DFT results

compound  space group  case  functional  remark  result
adsorbate-free Ta (110) facet  -  Cl atom (bonded to 3 Ta of the surface) of the adsorbed product of the step HfCl4 → HfCl3* + Cl*, coverage 0.81 per nm²  PBEsol ΔSCF on r²SCAN+rVV10 geometries  its lab check passed, but had no case like this; the product may have lower forms  Cl 2p3/2 BE (vs. E$_F$, one-point calibration to experiment) 199.76 eV
NbAl$_3$  I4/mmm  Ir atom occupying an Al lattice site, the lowest of the inequivalent sites  r2SCAN  not checked against measurements  heat of solution of iridium (references: bulk Ir and bulk Al) 0.25 eV
wurtzite ZnO  -  defect pair of a Na atom occupying a Zn lattice site and a N atom occupying an O lattice site, charge +2, spin 1, about C1 symmetry, nucleus: Zn with 3 O at 1.92 to 1.94 Å and 1 N at 2.10 Å, 2.1 Å from the atom with the most spin  DD-PBE0 on HSE06 geometries  the isotropic part lacks core polarization  a$_{iso}$(⁶⁷Zn) 4.76 MHz; axial component (A∥ − A$_{iso}$)/2 of the ⁶⁷Zn hyperfine tensor 3.60 MHz
additional S atom in a-Ru$_{50}$Ta$_{50}$  -  in one cell, at the highest saddle of the easiest endless path, with nearby atoms Ru 2.30, Ta 2.32, Ta 2.34, Ta 2.41, Ru 2.64, Ta 2.66, Ta 2.89 Å away  r2SCAN  a learned potential made the glass  S net atomic charge (Bader partitioning) -1.17 e; estimated partial volume per S atom 15.7 Å3; max. displacement u$_{max}$ of the host atoms (reached by Ta) 0.89 angstrom
SnCl$_2$···H$_2$O$_2$ precursor complex on the gas-phase protolysis pathway to Sn(OOH)Cl + HCl  -  singlet  ωB97X-D3(BJ)  -  S$_{rel}$ (298 K, 1 bar, separated reactants as zero) -150.4 J/(mol K); net Hirshfeld charge on the first reactant moiety -0.10 e
the reaction Rh(MeCp)(chd)* → Rh(cyclo[C(CH2)CHCHCHCH])(chd)* + H* on Rh(111) precovered with 7.6 O per nm²  -  1.57 nm² cell, chd: 1,3-cyclohexadiene  harmonic transition-state theory on rev-vdW-DF2  this method missed its lab check on clean surfaces' barriers; the layer has a lower arrangement that the search missed; the barrier may be too high, as the path starts above the reactants' lowest state; the layer rearranges into a higher form than its reference, and a lower one may exist; the search may have missed a lower arrangement of the layer; any barrier to entering the layer is left out; may be too fast, as any rise to the separated fragments isn't counted  log10 of the reactive sticking coefficient at 300 °C, neglecting site blocking by the layer -1.6
WSi2  I4/mmm  0.2 at.% excess Si  RPBE + transition-state theory with r²SCAN vibrations  the same calculation in r2SCAN missed its lab check on diffusion in compounds; may not be converged with the cell's size; a lower path may exist  local Arrhenius slope −k$_B$ ∂ln D/∂(1/T) at 300 °C for net-transport, non-tracer D of Si within the basal plane 3.20 eV; base-10 logarithm of the in-plane (basal) diffusion coefficient of Si for net transport rather than tracer motion, in cm²/s, at 100 °C -42.9; base-10 logarithm of the in-plane (basal) diffusion coefficient of Si for net transport rather than tracer motion, in cm²/s, at 300 °C -27.8; base-10 logarithm of the in-plane (basal) diffusion coefficient of Si for net transport rather than tracer motion, in cm²/s, at 400 °C -23.7
gaseous Ni(OH)(hfac)  -  name: (hexafluoroacetylacetonato)(hydroxo)nickel  B2GP-PLYP-D3(BJ)//ωB97X-D3(BJ)  the singlet is spin-contaminated, so the true gap is probably about twice this  E(singlet) − E(triplet) 0.52 eV
Al(N(CH3)2)(Me-amd) adsorbed on Al-terminated NiAl(100)  -  Me-amd: N,N'-dimethylacetamidinate  optB88-vdW//rev-vdW-DF2  the same calculation in rev-vdW-DF2 missed its lab check  formation energy relative to Al(s), CH$_4$(g), NH$_3$(g) and H$_2$(g) 1.74 eV
unsupported (001) nanosheet comprising 6 cationic layers of orthorhombic Pca21-Hf$_{0.5}$Zr$_{0.5}$O$_2$  -  polar axis c, Hf and Zr in alternate planes, 1×2 cell, with 2 × (OH⁻ added on the positive face and H⁺ added on the negative face), doped with 2 Sm for Hf and 1 O vacancy per 53 Å² cell, dopants in the outermost cation layer at the polarization's positive face  LDA on r²SCAN+rVV10 geometries  not checked against measurements; includes a lasting rearrangement of the host; sensitive to the arrangement of H  dopant-induced shift in the vacuum-level step ΔE$_{vac}$ (P+ surface minus P− surface) -0.29 eV
monoclinic ZrO$_2$  P2$_1$/c  defect pair of a vacant O site and a Nb atom occupying a Zr lattice site, charge -1, spin 1, on the O site with 4 Zr at a mean 2.21 Å, about C1 symmetry, nucleus: Zr with 6 O at 2.08 to 2.20 Å, 3.31 Å from the atom with the most spin  HSE06  not checked against measurements  C$_Q$(⁹¹Zr) -37.9 MHz; η$_Q$ 0.69
zinc-blende InP  F-43m  In on P's site, net spin 0 μB at charge +4 and 1 μB at charge +3  DD-r²SCAN + one-dimensional multiphonon theory with HSE06 coupling  one charge is never the lowest (negative U); the carrier changes its orbital on the way; one vibration describes it poorly; such values missed their lab check badly, and real capture can be far faster  direct multiphonon-emission cross section for valence-band hole capture at 300 K, q = +3 3.7e-18 cm²
amorphous phase of In-Ga-Zn-O with 1:4:1 cation stoichiometry  -  O atom (bonded to 2 Ga and 1 Zn; 3.54 Å from the defect) at interstitial H (charge -1; as H on metal; nearest metals Ga at 1.7 Å, Zn at 1.9 Å, Ga at 2.5 Å, Ga at 2.6 Å and Ga at 3.2 Å)  HSE06 on r²SCAN geometries  such values missed their lab check; a learned potential made the glass; usually not the lowest form at this charge  C_Q(¹⁷O) 5.09 MHz
interstitial F in amorphous In-Ga-Zn oxide (In:Ga:Zn = 4:2:3)  -  mean over sites  r²SCAN + transition-state theory  a learned potential made the glass; not checked against measurements; a lower hop is often missed; one hop doesn't show how mobile it is  log10 k$_{hop}$ for F relocating by its lowest-barrier hop, k in s⁻¹, q = -1, 100 °C -3.5; log10 k$_{hop}$ for F relocating by its lowest-barrier hop, k in s⁻¹, q = -1, 250 °C 1.2; log10 k$_{hop}$ for F relocating by its lowest-barrier hop, k in s⁻¹, q = -1, 400 °C 3.9
ordered Hf$_{0.5}$Zr$_{0.5}$O$_2$  Pc  defect pair of a H interstitial and a Sr atom occupying a Hf lattice site, an ordered alloy, in its lowest form at each charge  HSE06  not checked against measurements  lowest eigenvalue of the elastic dipole tensor in charge state -3, with the Fermi level at the VBM (positive for lattice expansion) 13.0 eV; middle principal elastic dipole moment at charge -3, Fermi level at VBM (sign convention: positive expands the crystal) 22.1 eV; P$_{max}$(q = -3, E$_F$ = E$_{VBM}$), largest eigenvalue of the elastic dipole tensor (positive = expansion) 35.2 eV
ligand redistribution NbH$_2$Cl$_3$(g) + SiH$_4$(g) → NbH$_3$Cl$_2$(g) + SiH$_3$Cl(g)  -  -  ωB97X-D3(BJ)  -  reacting Nb-Cl bond length in reactant 1 2.30 angstrom; first-reactant Mayer bond order for the Nb–Cl bond that undergoes reaction 1.08; q$_{Hirshfeld}$(Nb) in the first reactant 0.67 e; length of the silicon–hydrogen bond that reacts in the second reactant 1.48 angstrom; MBO of the reacting Si–H bond in reactant 2 0.96; q(Si) (Hirshfeld, second reactant) 0.29 e